Calculated properties

RaMg(CO3)2 (space group R-3m, rhombohedral) was studied in r2SCAN shifted to the HSE06 gap, where its onset of direct absorption at 1 per μm equals 7.50 eV, its calculated onset above band gap equals 1.36 eV, its onset of direct absorption at 10 per μm equals 8.06 eV, its direct absorption at 589 nm equals 0.00 per μm and its efficiency of an ideal solar cell 0.5 μm thick by direct absorption equals 0.0 %.